First-principles data

[r2SCAN+U] BaMn(PO4)2 (space group C2/m): theoretical smallest direct gap = 2.21 eV